Computed values

## MnHf15O32 [P1]
r2SCAN results
remark: the magnetic order is undecided
net magnetic moment: 0.06 μB per atom

## Ag8Hg3MnGe4O16 [Imm2, No. 44]
r2SCAN results
remark: with spin-orbit coupling
energy above competing phases: 107 meV/atom

## Mg2ZrIr3 [P-3m1, No. 164], (11-22) facet
r2SCAN results
work function: 3.90 eV

## Y2Rh2Ga [Immm, No. 71]
r2SCAN results
density: 7.55 g/cm³
energy above competing phases: -8 meV/atom
cohesive energy: 5.32 eV/atom
states at Fermi level: 0.50 per eV per atom

## AlPO4 [P2_1, No. 4]
HSE06 results
calculated least direct gap: 7.44 eV

## La16Pd31HgB32C16 [I-42m, No. 121]
r2SCAN results
net magnetic moment: 0.00 μB per atom

## Ta6NbW3 [P2_1/m, No. 11]
r2SCAN results
net magnetic moment: 0.00 μB per atom

## Tl2CO3 [C2/m, No. 12]
r²SCAN+rVV10 results
depth of the self-trapped hole's level: 1.51 eV
hole self-trapping energy: 0.51 eV

## KDyS2 [P6_3/mmc, No. 194]
r2SCAN results
density: 4.27 g/cm³
energy above competing phases: -204 meV/atom

## YWN2 [P6_3/mmc, No. 194]
r2SCAN results
remark: the magnetic order is undecided
net magnetic moment: 0.15 μB per atom

## TaVI6 [P-31m, No. 162]
r2SCAN results
formation energy: -0.66 eV per atom

## Zr2PdSb3 [P-4m2, No. 115], (001) facet
r2SCAN results
adsorption energy of H by r2SCAN: -0.08 eV